Computed values

Compound & Case & Functional & H-O distance at the transition state (a bond that the reaction forms) [Å] & Si-N distance at the transition state (a bond that the reaction forms) [Å] & N-H distance at the transition state (a bond that the reaction breaks) [Å] & Si-O distance at the transition state (a bond that the reaction breaks) [Å] & Lower bound on the transition state's imaginary frequency [cm-1] \\
\hline
β-Si3N4(0001) with 6.0 NH2 and 6.0 NH per nm² & reaction N-H* + Si(OMe)4 → N-Si(OMe)3* + MeOH (first ligand exchange), 1.50 nm² cell & r2SCAN+rVV10 & 1.23 & 1.81 & 1.25 & 2.09 & 952 \\